PBE0-D3(BJ) predicts that the gas-phase reaction BMe(OH)2 → BMe(OH) + OH has a length of the B-O bond to the dissociating ligand before dissociation of 1.373 Å, a total Wiberg-Mayer bond order to the leaving ligand of 1.12, a relaxed force constant (1/compliance constant) of the scissile bond of 590 N/m, a net Bader charge on the leaving group in the reactant of -0.81 e and an electronic dissociation energy to unrelaxed fragments of 619 kJ mol⁻¹. PBE0-D3(BJ) gives the gas-phase reaction B(OH)3 → B(OH)2 + OH a length of the B-O bond to the dissociating ligand before dissociation of 1.366 Å, a total Wiberg-Mayer bond order to the leaving ligand of 1.08, a relaxed force constant (1/compliance constant) of the scissile bond of 620 N/m, a net Bader charge on the leaving group in the reactant of -0.80 e and an electronic dissociation energy to unrelaxed fragments of 620 kJ mol⁻¹.